Simulation summary

r2SCAN meta-GGA predicts that Zr at the (11-24)[1-100] symmetric tilt grain boundary in hcp Ru (one solute atom per 0.65 nm²) (remark: this method missed its lab check) has a segregation energy from a substitutional site in bulk Ru (negative if bound) (most stable site) of -1.13 eV.